DFT results

Cs3Ga2Sb3 (P-62m) by r2SCAN+rVV10 => ρ_calc 4.62 g cm⁻³, E_hull (compound itself excluded from the hull) 55 meV/atom, cohesive energy E_c 2.59 eV atom⁻¹
B2 FeTi by r²SCAN => net magnetization 0.00 Bohr magnetons per atom
FeAl(BO3)2 (R-3), temperature: 300 by Boltzmann equation in r2SCAN+U => mean fractional linewidth ⟨Γ/ω⟩ at T = 300 K from the r2SCAN+U phonon Boltzmann equation 0.79 %, relative contribution of phonon coherences to the lattice thermal conductivity at 300 K (BTE, r2SCAN+U) 1.44 %
AsGa2Sb (No. 33) by HSE06 => computed band-gap energy 1.07 eV; vs measured: GaAs0.5Sb0.5 (alloy, F-43m): band gap = 0.81 eV